Simulation summary

## Ga4ScAlN6 [Cm], S substituting for N (site 2 of 6), 1 in 18
r2SCAN results
substitution energy: 3.2 eV

## orthorhombic BaSi [Cmcm]
PBEsol results
remark: doubtful
mean Fermi velocity: 3.261 10⁵ m/s

## orthorhombic TiZrSi2(100) surface [Pmn21], 7.5 Å slab
PET-OMat-S (machine-learned potential) results
surface energy: 1.8 J/m2

## monoclinic Ga5As4Sb [Cm], P(As) (site 3 of 4), site fraction 1/12
PBEsol results
lattice constant a: 13.44 Å
lattice constant b: 4.056 Å
lattice constant c: 9.928 Å
mean distance from the doped site to its 4 nearest neighbours: 2.384 Å
change in volume per atom: -0.817 %

## rhombohedral Zr2Hf2CN3 [R-3m], neutral Hf(Zr), 32 atoms per supercell, pure elements as reference
PBE results
formation energy: -0.1 eV

## AlMoB MAB phase, Cl(B), site fraction 1/10
PBEsol results
density of states within about 0.4 eV of the Fermi level: 0.272 states/eV per atom

## In5P2AsSb2 [R3m], (11-20) surface, 6.5 Å film
HSEsol results
ionization potential: 5.3 eV

## tetragonal ZrHfSrBaO6 [I-4]
PBE results
lattice constant a: 5.870 Å
lattice constant c: 8.411 Å
density: 6.769 g/cm³
mean distance to the nearest neighbour: 2.222 Å
shortest distance between two atoms: 2.093 Å

## HfGeO4 [Cmmm], (100) surface, 9.8 Å film
HSE06@PBE results
calculated band gap: 2.2 eV

## rhombohedral C [R-3m], 2D slab, 1-layer slab
LDA results
cleavage energy: 0.1 J/m2

## orthorhombic FeCo(010) surface [Cmme], 7.9 Å slab
PW91 results
density of states within about 0.2 eV of the Fermi level: 1.102 states/eV per atom
spin polarisation near the Fermi level: -63.48 %
largest spin moment on one atom: 2.691 μB

## L10 NiPt [P4/mmm], (110) surface, 9.5 Å film
r2SCAN results
magnetic moment: 0.6 μB/atom

## B2 GaCo(110) surface [Pm-3m], 12.2 Å slab
PBE results
work function: 4.8 eV

## trigonal Ti2S3Se [P3m1], neutral Va(Se), 24-site supercell
optB86b-vdW results
remark: doubtful: the average over energy may be far from the value at the Fermi level itself, and can even change the other way
density of states within about 0.4 eV of the Fermi level: 0.469 states/eV per atom

## trigonal TiZrBr2 [P3m1]
PBE+D3(BJ) results
lattice constant a: 3.337 Å
lattice constant c: 9.303 Å
density: 5.534 g/cm³
mean distance to the nearest neighbour: 2.683 Å
mean spacing of the layers: 9.303 Å

## trigonal Al2NP [P3m1]
PBEsol results
formation energy: -0.7 eV/atom